| formula | symmetry | theory | result |
|---|---|---|---|
| SrCaCdP2 | Cmc21 | r²SCAN+rVV10 shifted to the HSE06 gap | refractive index at 589 nm (along a) 3.31; refractive index at 589 nm (along b) 3.46; refractive index at 589 nm (along c) 3.30 |
| ordered Mg0.5Hg0.5O | #15 | r²SCAN shifted to the HSE06 gap | refractive index at 589 nm (along b) 2.08; refractive index at 589 nm (along c) 2.24; refractive index at 589 nm (perpendicular to the bc plane) 2.50 |
| C20H20N6O8Zn | #2 | r²SCAN+rVV10 shifted to the HSE06 gap | refractive index at 589 nm (at 12° from b) 1.56; refractive index at 589 nm (at 27° from a) 1.93; refractive index at 589 nm (at 26° from c) 2.12 |
| Ti2Pt2GaSb | I-42d | r²SCAN shifted to the HSE06 gap | refractive index at 589 nm (across c) 5.67; refractive index at 589 nm (along c) 5.54 |